Computed values

DFT (r2SCAN) gives KCuTe (P63/mmc) (temperature: 600, doping: 20) a ratio of the best axis's power factor to that of a mix of grains, with holes of 1.51.
DFT (r2SCAN) predicts that β-CdUO4 (temperature: 600, doping: 20) has a ratio of the best axis's power factor to that of a mix of grains, with holes of 2.06.
DFT (r2SCAN) predicts that tetragonal UOBr4 (#87) (temperature: 600, doping: 20) has a ratio of the best axis's power factor to that of a mix of grains, with holes of 1.35.
DFT (r2SCAN) predicts that orthorhombic PtUO4 (#71) (temperature: 600, doping: 20) has a ratio of the best axis's power factor to that of a mix of grains, with holes of 1.85.